First-principles data

thallium lead vanadium fluoride TlPbV2F9 (C2/c) by PBE+U -> largest on-site spin moment 1.900 μB
cubic Ba2BiO6Ta (Fm-3m) by DFT-PBEsol -> lattice parameter along the a axis 8.589 Å, ρ 7.973 g cm⁻³, average nearest-neighbor distance ⟨dNN⟩ 2.229 Å, d_min(Bi–first shell) 2.308 Å, d_max from Bi to its first coordination shell 2.308 Å
wurtzite-derived N2SiZn by PBE+D3 -> average electron effective mass 0.33 m_e
chalcopyrite ZnSnAs2 (I-42d) by DFT-PBEsol -> calculated E_gap 0.00 eV [experiment: band gap = 0.73 eV (chalcopyrite, 300 K)]
yttrium indium oxide YInO3 (R3c) by DFT-PBE (remark: doubtful: it includes the strain energy of another functional's geometry) -> ΔHf -2.54 eV atom⁻¹
double perovskite O6Sr2WZn (P21/c), ε_biax = -2% in the (001) plane by HSE06@PBE -> calculated min. direct gap 4.997 eV
titanium hafnium niobium oxide TiHf2NbO8 (Pmmm), ε_biax = +2.4% in the (100) plane by DFT (LDA) -> calculated E_gap 0.00 eV
lanthanum bismuth gallium sulfide LaBiGa2S6 (P4/mmm) by TPSS -> mean density of states in a window of roughly ±0.2 eV centred on EF 0.204 states/eV per atom